First-principles data

We ran HISS on regular Al-O bond near the a-Al₂O₃/a-InGa₃Zn₂O₈ interface (0.1 Å into the amorphous InGa3Zn2O8 from interface 1, total charge 0, reaction: among the atoms of Al-O + H2, a step that breaks In-O and H-H and forms In-H, Zn-O and O-H) (remark: one path at one site in one model; not checked against measurements) and found that its energy of the initial state with respect to the neutral site plus free H₂ is 1.20 eV and its energy change from the isolated neutral site and gaseous H₂ to the final state is 2.14 eV.
When regular Al-O bond near the a-Al₂O₃/a-In₃GaZn₂O₈ interface (2.8 Å into the amorphous Al2O3 from interface 2, total charge 0, reaction: Al-O + H2 → Al-H + H-O) is calculated with RPBE (remark: one path at one site in one model; not checked against measurements), the energy of the initial state with respect to the neutral site plus free H₂ is 1.82 eV and the TS energy referenced to the separated reactants, neutral site and gas-phase H₂ is 2.55 eV.
We ran RPBE on an O vacancy near the interface of Si4O5N2 on Si(001) (1.9 Å into the amorphous Si4O5N2 from interface 1, total charge 0, reaction: Si-Si + H2 → Si-H + H-Si) (remark: one path at one site in one model; not checked against measurements) and found that its energy of the initial state with respect to the neutral site plus free H₂ is 0.74 eV, its TS energy referenced to the separated reactants, neutral site and gas-phase H₂ is 2.46 eV and its energy change from the isolated neutral site and gaseous H₂ to the final state is 0.40 eV.
When regular Hf-O bond near the a-HfO₂/a-InGa₃Zn₂O₈ interface (3.0 Å into the amorphous HfO2 from interface 1, total charge 0, reaction: Hf-O + H2 → Hf-H + H-O) is calculated with HSE06 (remark: one path at one site in one model; the reactants have a lower arrangement; not checked against measurements), the energy of the initial state with respect to the neutral site plus free H₂ is 1.32 eV.
When an O vacancy near the interface of amorphous HfO2 on amorphous InGaZn4O7 (1.0 Å into the amorphous HfO2 from interface 1, total charge 0, reaction: the O vacancy + H2 → 2 H on its cations) is calculated with HISS (remark: one path at one site in one model; not checked against measurements), the energy of the initial state with respect to the neutral site plus free H₂ is 0.44 eV, the TS energy referenced to the separated reactants, neutral site and gas-phase H₂ is 0.64 eV and the energy change from the isolated neutral site and gaseous H₂ to the final state is -1.29 eV.
When near-interface oxygen vacancy in a-HfO₂/a-Al₂O₃ (0.1 Å into the amorphous Al2O3 from interface 1, total charge 0, reaction: the O vacancy + H2 → 2 H on its cations) is calculated with r2SCAN (remark: one path at one site in one model; not checked against measurements), the energy of the initial state with respect to the neutral site plus free H₂ is -0.29 eV and the energy change from the isolated neutral site and gaseous H₂ to the final state is -1.48 eV.
We ran r2SCAN on a regular Hf-O bond near the interface of orthorhombic Hf0.5Zr0.5O2(100) on amorphous SiO2 (0.2 Å into the orthorhombic Hf0.5Zr0.5O2 from interface 1, total charge 0, reaction: Hf-O + H2 → Hf-H + H-O) (remark: one path at one site in one model; not checked against measurements) and found that its energy of the initial state with respect to the neutral site plus free H₂ is -0.06 eV, its TS energy referenced to the separated reactants, neutral site and gas-phase H₂ is 2.37 eV and its energy change from the isolated neutral site and gaseous H₂ to the final state is 0.43 eV.
When regular Zn-O bond near the a-HfO₂/a-InGaZnO₄ interface (0.4 Å into the amorphous HfO2 from interface 1, total charge 0, reaction: Zn-O + H2 → Zn-H + H-O) is calculated with HISS (remark: one path at one site in one model; the reactants have a lower arrangement; not checked against measurements), the energy of the initial state with respect to the neutral site plus free H₂ is 1.45 eV.